Crystal & Symmetry & Case & Functional & Remark & Result \\
\hline
electron-attachment-induced cleavage of vapor-phase IrO2Br2 into neutral IrO2Br and the atomic bromine anion & - & - & PBE0-D3(BJ)//ωB97X-D3(BJ) & not checked against measurements & reaction threshold energy from thermochemistry at 0 K -2.17 eV \\
zinc-blende GeSi & F-43m, No. 216 & silicon-site rhenium & r²SCAN with HSE06 band edges & - & highest stable charge q 1 e; lowest stable charge state q -1 e \\
vapor-phase ligand metathesis of Ti(CH3)Cl3 with SiH2Cl2 giving TiCl4 and SiH2ClCH3 & - & - & PBE0-D3(BJ)//ωB97X-D3(BJ) & not checked against measurements & reaction enthalpy ΔH_r (298 K) -70.5 kJ mol⁻¹ \\
CsCl-type InY & - & - & r²SCAN + Boltzmann transport with electron-phonon scattering & this method missed its lab check on Hall coefficients for a constant mean free path & low-field Hall coefficient R_0 at T = 295 K -7.94 ×10⁻¹⁰ m³/C; 295 K carrier Hall mobility (phonon scattering only) 28 cm²/(V s) \\